DFT results

When a neutral Al monovacancy (next to 4 N) in Ga₃Al₃N₅P (Cm, #8) (36 atoms per supercell) is calculated with HSE, the calculated maximum gap around the Fermi energy is 0.880 eV and the calculated HOMO-LUMO gap is 0.000 eV. We ran HSE on the (10-11) surface of Zr5C4 (R-3m) (5.7 Å film) and found that its density of states N(E) averaged over approximately EF ± 0.2 eV is 0.470 states/eV per atom. When Pb-site Sn (site 3 of 3) in Pb₄Hf₃TiO₁₂ (Pm, #6) (1/8 substitution) is calculated with PET-OMat-S (machine-learned potential), the substitutional energy is 0.11 eV. When Au₃InGaSb (P2₁/m, #11) is calculated with GGA-PBEsol, the formation energy from the elements is -0.17 eV per atom. We ran MS2 on Ta₈Cr₁₅Mo (R3̄m, #166) and found that its density of states N(E) averaged over approximately EF ± 0.4 eV is 0.960 states/eV per atom. We ran r²SCAN on YRuGa₃ (Pm3̄m, #221) and found that its density of states N(E) averaged over approximately EF ± 0.4 eV is 0.395 states/eV per atom. When Zr₄N₃ (I4/mmm, #139) is calculated with GGA-PBEsol, the min. optical phonon freq. at Γ (imag. as negative) is 179.3 cm^-1. When Ge-site P (site 5 of 5) in Sn₆CGe₅ (P1, #1) (1/10 substitution) is calculated with GGA-PBEsol, the density of states N(E) averaged over approximately EF ± 0.4 eV is 0.232 states/eV per atom. When S-site Cl in Cu₂CdSiSSe₃ (Cm, #8) (1/4 substitution) is calculated with PET-OMAD-S+D3(BJ) (machine-learned potential), the substitutional energy is 0.98 eV. When a neutral Cu-on-Ge antisite in CuGe (P6₃/mmc, #194) (32 atoms per supercell) is calculated with r²SCAN, the average nearest-neighbor outward relaxation at the defect site is 0.018 angstrom and the maximum displacement of a host atom from its unrelaxed position is 0.060 angstrom. We ran GGA-PBEsol on Ta4VMn5 (P4/mmm) and found that its second-order elastic constant C33 is 497.3 GPa, its second-order elastic constant C44 is 80.53 GPa, its νH is 0.309, its longitudinal sound velocity vl (polycrystalline) is 5.606 km/s, its shear sound speed (polycrystalline) is 2.949 km/s and its Debye temperature from elastic constants is 413.4 K. We ran r2SCAN+rVV10 on a nanosheet of HfSn₂PtSe₈ (Cm, #8) (1 ML) (remark: doubtful: it includes the strain energy of another functional's geometry) and found that its formation energy from the elements is -0.63 eV per atom. We ran r2SCAN+rVV10 on Ti-site As in tetragonal SrTiO₃ (1/8 substitution) (remark: doubtful: the moment doesn't fit the electron count, so bands are partly filled on this k-mesh) and found that its total spin moment per cell is 0.630 Bohr magnetons and its highest spin moment of any atom is 0.129 Bohr magnetons. We ran WC on the (010) facet of CsHO (Pnma, #62) (8.6-Å-thick slab) (remark: doubtful) and found that its calculated electronic band gap is 3.21 eV. We ran HSE on the (110) surface of MgAu2Sn (Fm-3m) (9.5 Å film) (remark: doubtful: it includes the strain energy of another functional's geometry) and found that its surface energy is 0.53 J/m2. We ran HSE12 on the (101̄0) facet of Y₃AuZn₂ (P3̄m1, #164) (13.0-Å-thick slab) and found that its work function Φ is 3.44 eV.